Calculated properties

At the DFT (PBEsol) level, the Zn_Ga defect (4-fold site) in Y2PdGa2 (C2/m, #12) (x_Zn = 12.5%) shows a DOS near EF (about ±0.4 eV) of 0.755 states/eV per atom.
At the DD-r²SCANH level, Zr4Au4AlGa3 (P-43m, #215) shows a calculated band gap of 1.02 eV.
According to DFT (r2SCAN), the neutral V_P defect in CoPTe (Pmn21, #31) (24-atom host supercell) has a DOS near EF (about ±0.4 eV) of 0.307 states/eV per atom.
At the DFT-LDA level, the In_Sn defect (6-fold site) in YV6Sn6 (P6/mmm, #191) (x_In = 16.7%) shows a DOS near EF (about ±0.4 eV) of 0.677 states/eV per atom.
At the DD-PBE0 level, CdZn7S8 (Pm, #6) shows a calculated maximum gap around the Fermi energy of 3.301 eV and a calculated gap between the highest occupied and lowest unoccupied levels of 3.301 eV.
According to optPBE-vdW, S substituting for O in GdVO4 (I41/a) (1 in 16) has a total magnetic moment per cell of 28 μ_B and a largest atomic spin magnetic moment of 6.772 μ_B.
At the r²SCAN-L level, the Ge_Al defect in SrGa3Al4 (P4/mmm, #123) (substitution level 1/16) shows a DOS near EF (about ±0.4 eV) of 0.270 states/eV per atom.
At the DFT (PBEsol) level, K2CuVSe4(100) surface (Fddd, #70) (thickness t = 4.2 Å) shows a magnetization M of 0.25 μB per atom.
According to rSCAN, CuSbSF2 (Cmcm, #63) (remark: doubtful: it includes the strain energy of another functional's geometry) has a heat of formation of -1.34 eV atom⁻¹.
According to rVV10, the Zn_Mo defect in gamma-MoC (substitution level 1/18) has a DOS near EF (about ±0.4 eV) of 0.298 states/eV per atom.
At the DFT (PBEsol) level, the (110) surface of PdAuAgCu (P4mm) (8.1 Å film) (remark: doubtful) shows an E_vac − EF of 4.88 eV.
According to hybrid DFT (HSE06), the Si_Al defect in RuCu3Al8 (Pm-3m, #221) (substitution level 1/32) has a DOS near EF (about ±0.4 eV) of 0.318 states/eV per atom.
According to vdW-DF3-opt2, RhNi2Zn3(101) surface (P4/mmm, #123) (thickness t = 11.0 Å) has a calculated band gap of 0.00 eV.
According to vdW-DF3-opt1, a neutral Nb-on-Mo antisite (site 3 of 3) in NbMo11Al4 (I-42m) (32-atom cell) (remark: doubtful: the average over energy may be far from the value at the Fermi level itself, and can even change the other way) has a DOS near EF (about ±0.4 eV) of 0.430 states/eV per atom.
According to hybrid DFT (HSE06), the neutral Mn_Au defect (site 2 of 3) in MnAu7 (I4/mmm, #139) (in the gold-rich limit, using a cell of 32 atoms) (remark: doubtful: it includes the strain energy of another functional's geometry) has an E_f of 0.07 eV.
At the DFT (PBEsol) level, the Nb_U defect in U3As4 (I-43d, #220) (substitution level 1/12) shows a substitutional energy of 0.89 eV.
At the r²SCAN+D3(BJ) level, the Li_Mg defect (site 1 of 2) in Mg3VO4 (Cmmm, #65) (substitution level 1/12) (remark: doubtful) shows a total magnetic moment per cell of 0.481 μ_B and a largest atomic spin magnetic moment of 2.267 μ_B.
According to r²SCAN+D3(BJ), Ti2ZnGe3 (Amm2, #38) has a DOS near EF (about ±0.2 eV) of 0.469 states/eV per atom.
At the DFT (r2SCAN) level, Mg2Sc3Pd4 (P-3m1, #164) shows a heat of formation of -0.73 eV atom⁻¹.
At the DFT (PBEsol) level, the (100) surface of Fe3Al2B2 (Cmmm) (4.3 Å film) shows a DOS near EF (about ±0.2 eV) of 0.916 states/eV per atom, a spin polarization near the Fermi level of -24.60 % and a largest atomic spin magnetic moment of 2.487 μ_B.
According to TM, Ge6Si9Sb (P1) (middle pair) (remark: doubtful: it includes the strain energy of another functional's geometry) has a pair interaction energy (negative = attractive) of 0.319 eV.
At the TASK level, the Ir_Si defect in Si2CN4 (Aea2, #41) (substitution level 1/8) shows a total magnetic moment per cell of 1 μ_B and a largest atomic spin magnetic moment of 0.531 μ_B.
According to DFT (PBEsol), the (010) surface of CoCu7 (P21/m) (6.2 Å film) has a specific surface energy of 2.03 J/m^2.
At the HSE12s level, a neutral Si vacancy in PdNi3GeSi3 (R3) (32-atom cell) (remark: doubtful: the average over energy may be far from the value at the Fermi level itself, and can even change the other way) shows a DOS near EF (about ±0.4 eV) of 0.263 states/eV per atom.
According to optB88-vdW, the (11-20) surface of ZrAuGa (P-6m2) (8.7 Å film) has a DOS near EF (about ±0.2 eV) of 0.852 states/eV per atom.
At the DFT (r2SCAN) level, a slab cut parallel to the (11-20) plane of LaFe2Si (thickness ≈ 8 Å, indices referred to the ordered cell) shows a magnetization M of 1.05 μB per atom.
According to DFT (r2SCAN), Nb3AgHg (Fmm2, #42) has a ρ_calc of 10.64 g cm⁻³, an average nearest-neighbor distance of 2.842 Å, a mean Ag–neighbor distance (14 nearest neighbors) of 3.094 Å and a mean Hg–neighbor distance (14 nearest neighbors) of 3.103 Å.
According to HSE06+D3(BJ), a neutral Br vacancy in ScPoBr (Pmmn) (24-atom cell) has a calculated maximum gap around the Fermi energy of 0.873 eV and a calculated gap between the highest occupied and lowest unoccupied levels of 0.000 eV.
At the MACE-MPA-0+D3(BJ) (machine-learned potential) level, Mg2Zn3S3O2 (P1, #1) shows a bulk modulus K of 79 GPa.
According to hybrid DFT (HSE06), a neutral Ge vacancy (site 3 of 3) in Sn2Ge3 (C2/m) (30-atom cell, Ge-rich) (remark: doubtful: it includes the strain energy of another functional's geometry) has an E_f of 1.99 eV.
According to DFT (r2SCAN), Zr2WSi2(100) surface (P4/mbm, #127) (thickness t = 10.0 Å) has an average nearest-neighbor distance of 2.578 Å, a z_max − z_min of the slab's atomic positions of 8.797 Å and a minimum atomic pair distance r_min of 2.428 Å.
According to v2-sregTM, IrNi5 (Amm2) has a magnetization M of 0.67 μB per atom.